First-principles data

(11-20) trigonal BaGeOsO6 surface (P312), 10.3 Å film; PBEsol; surface formation energy 0.48 J m-2
Pb3SnSe2Te2 (P4mm), Ag substituting for Sn, 1 in 4; r2SCAN+rVV10; energy of substitution 0.62 eV
GeO2 (Pnma), (001) surface, 12.2 Å film; HSE06; mean nearest-neighbour (NN) spacing 1.783 Å; geometric slab thickness excluding atomic radii 10.85 Å; minimum nearest-neighbour distance 1.736 Å
orthorhombic Ga5NAs4 (Imm2), neutral As_{Ga} center (next to 4 As), 30-atom cell; r²SCAN; mean outward NN displacement Δr around the defect 0.103 Å; maximum atomic displacement in the host lattice 0.257 Å